Simulation summary

[rev-vdW-DF2] Pb2Bi2S5, free-standing 2D crystal, double layer, interlayer rotation 180°, S over a subsurface S site: calculated band gap = 0.74 eV
[HSE] wurtzite zinc monoxide: calculated band gap = 2.51 eV [measured: band gap = 3.44 eV]